DFT results

Formula  Space group  Functional  Result
tetragonal TiW₇  P4/mmm, No. 123  r2SCAN  density of states at the Fermi level with spin-orbit coupling 0.33 per eV per atom; cohesive energy per atom with spin-orbit coupling (SOC) 7.29 eV/atom
hexagonal SmPdHg  P6̄2m, No. 189  r2SCAN  worst-axis ρ_0λ 23.4 ×10⁻¹⁶ Ω m²
rhombohedral Li₂PbNpO₆  R3, No. 146  HSE06  calculated minimum direct band gap 2.96 eV
Co3B  Pnma  r2SCAN  density of states at the Fermi energy 0.78 per eV per atom
orthorhombic LaBiO₃  Pnma, No. 62  r2SCAN  V/N 17.2 Å^3/atom
rhombohedral BaSnF₆  R3̄, No. 148  r2SCAN  Pugh's ratio B/G 1.63; longitudinal elastic wave velocity (v_l) 3.85 km s⁻¹; transverse elastic wave velocity v_t 2.24 km s⁻¹; Debye velocity 2.48 km s⁻¹; Debye temperature 302 K; lower limit of lattice thermal conductivity 0.78 W/m-K
orthorhombic FrOCN  Ima2, No. 46  r2SCAN  main component V_zz of the EFG tensor at Fr -8.91 ×10²¹ V/m²; Fr quadrupolar asymmetry parameter η_Q 0.68; main component V_zz of the EFG tensor at C -2.95 ×10²¹ V/m²; C quadrupolar asymmetry parameter η_Q 0.03; main component V_zz of the EFG tensor at O 11.3 ×10²¹ V/m²; O quadrupolar asymmetry parameter η_Q 0.02
rhombohedral CsCd(NO₂)₃  R3, No. 146  r2SCAN  m_e* 20.00 m₀
triclinic CaAsP₂  P1̄, No. 2  r2SCAN  opaque-surface solar absorptance α_sol 63 %; visible light transmission (VLT) through a 10 nm film 40 %; spectral width of the indefinite-permittivity range 0.00 eV; average interband ε₂ between 800 and 2500 nm 1.4
monoclinic Ce₃ONSe₂  C2/m, No. 12  HSE06  calculated minimum direct band gap 1.54 eV
trigonal Ce₂AmBi₃  P3̄m1, No. 164  r2SCAN+rVV10  interband contribution to ε_2 at 3 eV 11; interband contribution to ε_2 at 5 eV 10
cubic Rb₄CdPu₃O₁₂  Im3̄m, No. 229  r2SCAN+U  magnitude of the Pu spin magnetic moment with spin-orbit coupling 1.82 μB
orthorhombic CaAg₇Ga₅  Imm2, No. 44  r2SCAN  ΔH_f -0.11 eV/atom
tetragonal Pd₆PtCu  P4/mmm, No. 123  r2SCAN  mean Bader atomic volume of palladium 14.8 Å3; mean Bader atomic volume of platinum 16.8 Å3; mean Bader atomic volume of copper 11.2 Å3
orthorhombic AgHgSF  Pmma, No. 51  r2SCAN  occupation n_2p per F atom 5.8; centroid of the occupied F 2p PDOS (E_VBM = 0) -2.64 eV
cubic Ta₆PdAu  Pm3̄, No. 200  r2SCAN  reflection dip wavelength λ_dip 410 nm; reflectivity at the dip 59 %